Task: estimate the HSE result for SnPbSi6C4Ge4 [Amm2] (remark: doubtful: it includes the strain energy of another functional's geometry).
Answer: mixing energy relative to SnSi3C2Ge2 and PbSi3C2Ge2 in the Fmm2 structure 3.301 meV per atom